Within PBEsol, Pt3RhCu2Al6 (I4mm) is found to have a formation energy of -0.73 eV per atom. Within LDA, Pt2CuGa (P4/mmm) is found to have a formation energy of -0.46 eV per atom.